DFT results

Ag₅BiS₄ (Immm, No. 71) / r2SCAN / mean Bader atomic volume of silver 21.0 Å³ / mean Bader atomic volume of bismuth 21.1 Å³ / mean Bader atomic volume of sulfur 22.5 Å³
BSeS (P-1, No. 2) / r²SCAN+rVV10 / elastic modulus c24 2.3 GPa / elastic modulus c25 1.3 GPa / elastic modulus c26 1.8 GPa / elastic modulus c34 3.3 GPa / elastic modulus c35 -33.0 GPa / elastic modulus c36 -0.3 GPa
ScRh₃Ga₂ (Cmmm, No. 65) / r2SCAN / volume 14 Å^3/atom
BaAgScS3 (P21/m) / r2SCAN / occupied S 3p band center relative to the valence band maximum -2.58 eV
Cd₂SnGeP₄ (I-4, No. 82) / r2SCAN / density-of-states mass of conduction electrons 0.092 m_0 / effective density of states in the conduction band at room temperature 7e+17 per cm³ / energy offset of the second conduction band from the first 0.69 eV / effective mass (holes) 0.42 m_0 / effective hole mass for density of states calculations 0.50 m_0 / valence band effective density of states Nv at room temperature 8.8e+18 per cm³
Ca₂Ni₂Ga₃ (C2/m, No. 12) / r2SCAN / average Bader charge of Ca 1.33 e / average Bader charge of Ni -0.79 e / average Bader charge of Ga -0.35 e
Ni₂TiSi (P6₃/mmc, No. 194) / r2SCAN / electron occupation of the 3d subshell per nickel atom 8.8 / occupied Ni 3d band centre relative to EF -2.80 eV / electron occupation of the 3d subshell per titanium atom 2.9 / occupied Ti 3d band centre relative to EF -2.46 eV / electron occupation of the 3p subshell per silicon atom 3.2 / occupied Si 3p band centre relative to EF -4.30 eV
RhSi₄P₄ (P1, No. 1) / r2SCAN / elastic modulus c45 5.7 GPa / elastic modulus c46 7.3 GPa / elastic modulus c56 -6.1 GPa